First-principles data

MoP (molybdenum phosphide) (#187), free-standing [10$\bar{1}$0] NW (diameter 0.63 nm), modeled as a periodic Mo$_{6}$P$_{6}$ cell of 12 atoms | RPBE on rescaled r²SCAN geometries (remark: partly reconstructed from the ideal cut) | density of states at the Fermi level 0.405 states/(eV atom)
CH3NCH2 adsorbed on Si-terminated NiSi2(111) | optB88-vdW//rev-vdW-DF2 (remark: the same calculation in rev-vdW-DF2 missed its lab check on binding energies) | Gibbs adsorption energy within the harmonic approximation at 200 °C and 10 Pa -0.08 eV | Gibbs adsorption energy within the harmonic approximation at 300 °C and 10 Pa 0.19 eV | Gibbs adsorption energy within the harmonic approximation at 400 °C and 10 Pa 0.45 eV
beta-Si$_{3}$N$_{4}$ (#176), substitutional Os on the Si site (Os$_\text{Si}$), global-minimum configuration found for each charge state | r²SCAN (remark: the supercell may bias an open shell's anisotropy; not checked against measurements) | sensitivity of the defect formation energy to biaxial tensile strain in the (001) plane, charge state -1, electron chemical potential at the VBM -191 meV/% | strain derivative of the defect formation energy for uniaxial stress along [100] (tensile strain positive), charge state -1, E$_{F}$ at the VBM, minimum over defect orientations -200 meV/% | maximum strain derivative of the defect formation energy over orientations, uniaxial tension along [100], charge state -1, Fermi level at the VBM 21 meV/%
amorphous 1:3:2 indium-gallium-zinc oxide, Ga atom (bonded to 5 O at 1.85 to 2.24 Å), defect-free quenched configuration #2 | r²SCAN with semicore states (remark: such values missed their lab check; a learned potential made the glass) | gallium-71 quadrupolar coupling C_Q -18.1 MHz
Si-terminated fluorite CoSi2(111) / 3 atomic planes of Ta-terminated rock-salt TaN(111) / Si-terminated fluorite CoSi2(111) junction, stacking sequence from the bottom, 9:13:9 surface-cell match, coherency strain at most 0.4%, relative azimuthal rotation of close-packed rows between neighbours 14° then 14°, untwinned leads of identical orientation | RPBE (remark: the same calculation in r2SCAN missed its lab check; an idealized interface) | work of adhesion, TaN and upper CoSi$_{2}$ 3.37 J m⁻²
freestanding (100) film of orthorhombic TiO$_{2}$ (brookite, space group Pbca) with a thickness of 6 cation layers, Miller indices referred to a 9.2 × 5.4 × 5.1 Å cell, 4 H$_{2}$O adsorbed per 28 Å² surface cell on each side | r²SCAN+rVV10 (remark: not checked against measurements) | ⟨d$_{M}$–O⟩ for surface μ_2-O 1.89 Å | average q$_{Bader}$ of surface O bound to 2 cations -1.17 e | ⟨d$_{M}$–O⟩ for surface μ_3-O 1.93 Å | average q$_{Bader}$ of surface O bound to 3 cations -1.16 e | average Bader charge q of non-cation-bound H$_{2}$O at the surface 0.00 e | ⟨d$_{M}$–H$_{2}$O⟩ for 1-coordinate surface H$_{2}$O 2.11 Å
CH$_{3}$F adsorbate on a clean TiSi$_{2}$(001) substrate (C54 phase), undissociated, 0.64 molecules/nm² | r²SCAN+rVV10 (remark: not checked against measurements; the thin slab distorts; the surface is metastable, as it has a lower form) | adsorbate binding energy E$_{b}$ (more negative = stronger binding) -0.72 eV
gas-phase dissociative electron attachment e⁻ + ZrCl2(NEtMe) → ZrCl(NEtMe)⁻ + Cl | PBE0-D3(BJ)//ωB97X-D3(BJ) (remark: not checked against measurements) | thermochemical threshold E$_{th}$(0 K) 4.66 eV
gas-phase reaction Hf(CH3)2Cp2 + SiH(NH2)3 → HfH(CH3)Cp2 + Si(CH3)(NH2)3, second reactant: a molecular model of a hydride on nitride; surface modeled: silicon nitride | PW6B95-D3(BJ)//ωB97X-D3(BJ) (remark: not checked against measurements) | 298 K reaction enthalpy -17.2 kJ mol⁻¹
dissociative electron attachment to gas-phase HfF$_{4}$ yielding F⁻ and HfF$_{3}$ | CCSD(T)//ωB97X-D3(BJ) (remark: not checked against measurements) | thermochemical threshold E$_{th}$(0 K) 3.61 eV
amorphous 1:2:1 indium-gallium-zinc oxide, In atom (neighbours O at 2.07, 2.07, 2.13, 2.22, 2.40 and 2.47 Å; nearest metal Ga at 3.11 Å; 4.64 Å from the defect) at an O vacancy (charge +1; the missing O was bonded to 1 In and 2 Ga; nearest metals Ga at 1.6 Å, Ga at 2.8 Å, In at 2.8 Å, In at 2.9 Å and Zn at 3.2 Å) | r²SCAN (remark: not checked against measurements; a learned potential made the glass; this method's Ga and In couplings were 30 to 70% too small in two measured radicals; the isotropic part lacks core polarization; this form is never the stable one in HSE06) | a$_{iso}$(¹¹⁵In) 148 MHz | ¹¹⁵In hyperfine interaction along the principal axis of weakest coupling 147 MHz | ¹¹⁵In A-tensor principal value (middle by absolute value) 148 MHz | largest-magnitude principal value of the ¹¹⁵In hyperfine tensor 150 MHz
gaseous SiPh, name: phenylsilicon | binary-encounter-Bethe (BEB) theory on Hartree-Fock orbitals with an ωB97M-V threshold (remark: not checked against measurements) | maximum total electron ionization cross section σ$_{max}$ 16.4 Å² | electron energy at the peak of the ionisation cross section 66 eV
TaNiGe (tantalum nickel germanide) (#62), structure optimized with r2SCAN, axes chosen so that c > a > b | r²SCAN | Fermi velocity averaged over the Fermi surface 3.29 ×10⁵ m/s
H-passivated Ge(111), reaction GeH3(g) + H* → GeH4(g) (abstraction by a radical) at a surface Ge atom, lateral cell area of 1.25 nm² | HSE06-D3(BJ)//r²SCAN+rVV10 (remark: not checked against measurements) | pre-reaction adsorption energy, negative when bound -0.27 eV | ΔE$_{rxn}$ from the separated reactants to the separated products -0.58 eV | reaction energy ΔE, separated reactants → adsorbed products (before desorption) -0.82 eV | product desorption energy 0.23 eV
wurtzite ZnO(0001) hydroxylated with 5.6 bridging OH per nm², after adsorption of 1.8 HCl per nm², removal of one surface atom as H2O(g), A = 1.08 nm² per surface cell | rev-vdW-DF2//r²SCAN+rVV10 (remark: not checked against measurements; a rebuilt layer, which a real surface needn't reach; an upper bound; the polar slab has an unscreened field) | lowest removal energy found among the sites, with any ligands supplied by the surface 1.23 eV
the gas-phase dissociative electron attachment e⁻ + GeHCl → GeCl⁻ + H | PBE0-D3(BJ)//ωB97X-D3(BJ) (remark: not checked against measurements) | thermochemical threshold E$_{th}$(0 K) 1.35 eV